{"compound": "Ti4Sr4O11", "space_group": "Pmm2", "system": "neutral Sr vacancy defect (Vac_Sr) (site 1 of 4), supercell size: 38 atoms, reference: pure elements", "method": "HSE06", "remark": "doubtful: it includes the strain energy of another functional's geometry", "formation energy [eV]": 2.5}
{"compound": "SnGe5Se5Te", "space_group": "P3m1", "system": "neutral Sn vacancy defect (Vac_Sn), supercell size: 48 atoms, reference: pure elements", "method": "PET-MAD-S 1.6 (machine-learned potential)", "remark": "doubtful: it relaxed to a cell whose proportions differ from the given one's by over 8%", "formation energy [eV]": 0.1}
{"compound": "GaRu4Nb3", "space_group": "R-3m", "system": "neutral Nb vacancy defect (Vac_Nb) (14-fold site), supercell size: 32 atoms, reference: pure elements", "method": "PBEsol", "formation energy [eV]": 1.4}
{"compound": "Pd6TiSc", "space_group": "P4/mmm", "system": "neutral Pd on the Ti site (Pd_Ti), supercell size: 32 atoms, reference: pure elements", "method": "TM", "remark": "doubtful: it includes the strain energy of another functional's geometry", "formation energy [eV]": 2.9}